Computed values

crystal	space group	theory	result	experimental value
NiGeOS	P4/nmm	r²SCAN+rVV10	density 4.353 g/cm³; mean distance to the nearest neighbour 2.097 Å; lattice constant a 3.342 Å; lattice constant c 12.25 Å; mean distance from the Ni site to its first shell of neighbours 2.191 Å	-
CuS₂ (copper disulfide)	#166	r²SCAN+D3(BJ)	density 4.424 g/cm³; mean distance to the nearest neighbour 2.324 Å; lattice constant a 3.380 Å; lattice constant c 14.54 Å; mean distance from the S site to its 3 nearest neighbours 2.324 Å	CuS2 (pyrite type, Pa-3): density 4.24 g/cm³